compound, symmetry, case, theory, remark, isotropic ¹⁷⁷Hf hyperfine coupling a [MHz], axial ¹⁷⁷Hf hyperfine coupling b (A∥ = a + 2b) [MHz]
monoclinic HfO2, #14, "Hf-site Al next to a F interstitial, charge -1, spin 1/2, about C1 symmetry, nucleus: Hf with 7 O at 2.06 to 2.36 Å and 1 F at 2.20 Å, 2.24 Å from the atom with the most spin", DD-PBE0 on HSE06 geometries, this charge is never the stable one; the isotropic part lacks core polarization, -11.0, 0.56